Computed values

NaV11Ga8C4 (#5), no spin | r2SCAN | mean atomic volume 12 Å3/atom
ZnSc2O4 (Fd-3m) | HSE06 | mean atomic volume 12 Å3/atom